Calculated properties

We ran r²SCAN+D3(BJ) on HfO$_{4}$Pt (Cmmm) (input structure in space group P2/m) and found that its energy relative to the I41md phase is -18.63 meV atom⁻¹.